Compound; Space group; System; Theory; Remark; Electron effective mass m* [m_e]; observed
monoclinic Ga3Al4BN8; Pm; -; GGA-PBE; -; 0.29; -
monoclinic Sn2GeSi; P2_1/m; -; r²SCAN; doubtful: the gap is so narrow that the bands may be inverted; 0.08; -
trigonal CdSn2S3; P-3m1; -; GGA-PBE; doubtful: the gap is so narrow that the bands may be inverted; 0.16; -
monoclinic GeSi2N4; Pm; (100) biaxial strain, ε = -1%; RPBE; -; 0.43; -
orthorhombic ZrP2S6; Fdd2; (100) biaxial strain, ε = -2.4%; GGA-PBEsol; doubtful; 2.11; -
monoclinic TaLi5O5; C2/m; -; rSCAN; doubtful; 0.96; -
tetragonal ZnK2F2Cl2; I4/mmm; -; GGA-PBEsol; -; 0.51; -
orthorhombic Hg4PbSe5; Imm2; -; vdW-DF2; doubtful; 0.32; -
Li2TiWO6; P4/m; -; WC; -; 0.48; -
orthorhombic TiHf3O8; C222; -; LDA+U; -; 0.88; -
monoclinic SnCdGe2O7; C2; uniaxially strained by +2% along [100]; LAK; -; 0.28; -
trigonal GaInSc2O6; P-3m1; -; LDA; -; 0.30; -
tetragonal CdSnO2; P4mm; -; PBE+D3(BJ); -; 0.37; -
cubic TiO2; Fm-3m; lattice fixed to that of ZrO2; GGA-PBEsol; -; 0.89; unstrained TiO2 (anatase, I41/amd): electron mass 1 m_e (smallest effective mass, slightly oxygen-deficient)
Ba2SrTi3O9; Amm2; -0.5% biaxial strain in the (001) plane; GGA-PBEsol; -; 0.62; -
monoclinic GaScY6N8; P2/m; (001) biaxial strain, ε = -1.2%; GGA-PBEsol; doubtful: the gap is so narrow that the bands may be inverted; 0.16; -